Computed values

- Mg₂La₃Ga (#65): SG4 (remark: doubtful: the average over energy may be far from the value at the Fermi level itself, and can even change the other way) mean density of states in a window of roughly ±0.2 eV centred on E_F 1.012 states/eV per atom
- Zr₃VN₄ (#25): DFT-PBEsol mean density of states in a window of roughly ±0.2 eV centred on E_F 0.478 states/eV per atom, Voigt–Reuss–Hill shear modulus 140.1 GPa, isotropic Young's modulus in the Voigt–Reuss–Hill (VRH) scheme 358.5 GPa, Poisson's ratio (Voigt–Reuss–Hill average) 0.280, aggregate compressional wave velocity V_P 7.972 km s⁻¹, transverse acoustic velocity v_T in polycrystalline form 4.409 km s⁻¹
- YRu₂P₂ (#139), +3.38% shear strain between [100] and [001]: WC mean density of states in a window of roughly ±0.2 eV centred on E_F 0.382 states/eV per atom
- Ta4AgPd5 (Cmmm): HSE12 mean density of states in a window of roughly ±0.2 eV centred on E_F 0.434 states/eV per atom
- HfVS₄ (#10): AM05+SOC mean density of states in a window of roughly ±0.2 eV centred on E_F 0.546 states/eV per atom, largest single-site spin moment (m_max) 1.052 μB, largest orbital moment magnitude on any atom 0.024 μB
- molybdenum diarsenide (#12), -1.6% biaxial strain in the (001) plane: r²SCAN+SOC mean density of states in a window of roughly ±0.2 eV centred on E_F 0.276 states/eV per atom
- ordered Mg₀.₅Cd₀.₅Cu (#225): DFT-PBEsol mean density of states in a window of roughly ±0.2 eV centred on E_F 0.269 states/eV per atom, mean magnitude of the group velocity on the Fermi surface 12.54 10⁵ m/s, Voigt–Reuss–Hill shear modulus 34.06 GPa, isotropic Young's modulus in the Voigt–Reuss–Hill (VRH) scheme 91.16 GPa, elastic tensor component C11 107.0 GPa, elastic tensor component C12 87.52 GPa
- Cd2OTe (I-42d), +3% biaxial strain in the (001) plane, other dimensions held: DFT (LDA) mean density of states in a window of roughly ±0.2 eV centred on E_F 0.167 states/eV per atom
- InGeTe2 (R-3m), -0.5% uniaxial strain along [1-100]: DFT (LDA) mean density of states in a window of roughly ±0.2 eV centred on E_F 0.402 states/eV per atom, mean magnitude of the group velocity on the Fermi surface 7.702 10⁵ m/s, strain energy per atom 0.092 meV per atom, uniaxial tensile stress (negative in compression) -0.254 GPa
- HgAu₂ZnGa (#156): BEEF-vdW mean density of states in a window of roughly ±0.2 eV centred on E_F 0.349 states/eV per atom
- Pd3Bi (Pmmn): DFT-HSE06 mean density of states in a window of roughly ±0.2 eV centred on E_F 0.373 states/eV per atom
- A15 Ti3Ir (Pm-3n): DFT (LDA) mean density of states in a window of roughly ±0.2 eV centred on E_F 1.347 states/eV per atom